Computed values

DFT-HSE06 predicts that SrMg$_{5}$P$_{4}$ (P-3m1, trigonal) has an E$_{f}$ of -0.91 eV atom⁻¹. PET-MAD-S 1.6 (machine-learned potential) predicts that BaAgGaGe$_{2}$ (I-4m2, tetragonal) has an atomic volume of 22.8 Å^3/atom.